First-principles data

r2SCAN run on FePt5 (space group Cmmm), ISPIN = 1 (remark: doubtful: it includes the strain energy of another functional's geometry) finished: E − EFM (reference started ferromagnetic) = 2155 meV per Fe atom
HSE06 run on Ta3Nb2Fe (space group Cmmm), AFM, alternating (010) planes (remark: doubtful: it includes the strain energy of another functional's geometry) finished: E − EFM (reference started ferromagnetic) = -65.50 meV per Fe atom